formula & case & functional & remark & quadrupole coupling C_Q of ¹⁷O [MHz] \\
\hline
InGaZnO4 in the amorphous state & O atom (bonded to 1 In, 1 Ga and 1 Zn; 3.78 Å from the defect) at interstitial H (charge +1; as a hydroxyl; nearest metals Ga at 2.4 Å, Zn at 2.5 Å, In at 2.7 Å, Ga at 2.8 Å and In at 3.1 Å) & HSE06 on r²SCAN geometries & such values missed their lab check; a learned potential made the glass & -5.79 \\